Computed values

rhombohedral rubidium hydrosulfide (space group R3m), P = 3 GPa by BEEF-vdW → enthalpy relative to the Cmcm structure 8.710 meV/atom